With DFT-PBEsol, we obtain for MnFeNi (space group P3m1, no. 156) a DOS within ~0.4 eV of E$_F$ of 1.394 states/eV per atom. Calculations on ZrTiPt$_2$Te$_8$ (space group P2/m, no. 10) with DFT (LDA) (remark: doubtful: it includes the strain energy of another functional's geometry) yield a heat of formation of -0.59 eV/atom. Calculations on a slab model of the (100) surface of RbC$_2$N$_3$ (approximately 9 Å thick, with As on the outermost N sites) with DFT-PBEsol yield an ionisation energy of 4.70 eV. Calculations on a Ca-on-Sc substitution in ScCuOTe (space group Pmm2, no. 25) (Ca doping level: 25%) with DFT-PBEsol yield a lattice parameter a of 3.769 Å, a b lattice parameter of 4.153 Å, a c lattice constant of 4.699 Å, a mean dopant–neighbour distance over the 2 closest atoms of 2.180 Å and a relative change in mean atomic volume of 3.898 %. With DFT-r2SCAN, we obtain for the (11$\bar{2}$0) facet of ordered Sn$_{0.5}$Ge$_{0.25}$Si$_{0.25}$ (space group R3m, no. 160) (8.5 Å film with H-terminated surfaces) (remark: doubtful: it includes the strain energy of another functional's geometry) a γ (relative to bulk and molecular H$_2$) of 0.113 J/m^2. Calculations on the (11$\bar{2}$0) facet of Ca$_2$F$_3$Cl (space group R3m, no. 160) (7.8 Å thick layer) with WC yield an EA of 0.75 eV. With DFT-PBEsol, we obtain for the (100) facet of Ca$_2$Sb (space group I4/mmm, no. 139) (9.4 Å thick layer) a nearest-neighbor distance averaged over all atoms of 3.119 Å, a separation of the film's two opposite outermost atomic planes of 7.949 Å and a shortest interatomic distance d$_{min}$ of 2.964 Å. Calculations on V substituting for Ti in rutile TiO2 (space group P42/mnm) (1 in 8) with DFT-PBEsol yield a lattice parameter a of 4.596 Å, a c lattice constant of 2.933 Å, a mean dopant–neighbour distance over the 6 closest atoms of 1.941 Å and a relative change in mean atomic volume of -0.240 %. With DFT-PBE, we obtain for Mg2AgCuAs2 (space group P-4m2) a lattice parameter a of 4.061 Å, a c lattice constant of 6.629 Å, a theoretical density of 5.618 g cm⁻³, a nearest-neighbor distance averaged over all atoms of 2.694 Å and a shortest interatomic distance d$_{min}$ of 2.689 Å. Calculations on Si$_6$CN$_7$ (space group Pm, no. 6) (closely spaced impurity pair) with PBEsol+D3 (remark: doubtful) yield a cell spin magnetic moment of 2 μ_B. With DFT-r2SCAN, we obtain for a neutral missing Al atom (site 1 of 3) in Na$_7$Al$_3$O$_8$ (space group P$\bar{1}$, no. 2) (36-atom supercell, elemental reference states) a defect formation enthalpy ΔH$_f$ of 12.33 eV. Calculations on a neutral missing Ru atom (next to 1 Ge, 6 Ru and 6 Si) in ordered RuGe$_{0.25}$Si$_{0.75}$ (space group R3, no. 146) (32-atom host supercell) with DFT-HSE06 yield a theoretical width of the largest electronic gap close to E$_F$ of 0.611 eV and a theoretical occupied-unoccupied gap of 0.000 eV.